Formula & Space group & Functional & Distance to the next valence band [eV] \\
\hline
In$_{2}$ZnSe$_{4}$ & Fd$\bar{3}$m & r2SCAN+rVV10 & 0.00 \\
Ge$_{2}$O$_{3}$ & R$\bar{3}$ & r2SCAN+rVV10 & 2.10 \\
TlNa$_{2}$RbBr$_{6}$ & R3 & r2SCAN+rVV10 & 0.00 \\
AlRbFr$_{2}$Cl$_{6}$ & Fm$\bar{3}$m & r2SCAN+rVV10 & 0.00 \\
Al$_{2}$Mg$_{2}$Te$_{2}$S$_{3}$ & P$\bar{3}$m1 & r2SCAN+rVV10 & 0.00 \\
CoPS & P213 & DFT-r2SCAN & 0.09 \\
Th$_{2}$CeSr$_{3}$As$_{6}$ & C2/m & r2SCAN+rVV10 & 0.00 \\
C$_{24}$H$_{21}$F$_{2}$NO$_{3}$ & P1 & r2SCAN+rVV10 & 0.24 \\
TiBa$_{4}$P$_{4}$ & P4$_{2}$/nmc & r2SCAN+rVV10 & 0.00 \\
Y4N2Te2Se & C2/m & DFT-r2SCAN & 0.33 \\
Sn$_{2}$P$_{2}$S$_{6}$ & R$\bar{3}$ & r2SCAN+rVV10 & 0.18 \\
LiK$_{2}$AsO$_{4}$ & C2/m & DFT-r2SCAN & 0.02 \\